According to LDA, a freestanding sheet of monoclinic TaMoS2Se2 in P2/m (1 layer) has an electronic density of states near the Fermi level (within about 0.2 eV) of 0.547 states/eV per atom.